Computed values

We ran ωB97M-V//r²SCAN+rVV10 on the reaction SiMe3(NHSiMe3) → hmds* + H* (by N-H scission, opening one of the surface's Si-O bonds; SiMe3(NHSiMe3) = hexamethyldisilazane) on amorphous SiO2 with 4.1 OH per 100 Å² of surface (lateral cell area: 1.45 nm²) (remark: r2SCAN+rVV10 missed its lab check on barriers; one patch of a glass that a learned potential made; the adsorbed and transition states count from slightly different forms of the surface; the slab has a lower form) and found that its activation barrier (from the adsorbed state) is 1.19 eV.